First-principles data

Task: estimate the r2SCAN meta-GGA result for Sc3Bi2Se in P-3m1, no. 164.
Answer: net magnetic moment μ 0.00 μB per atom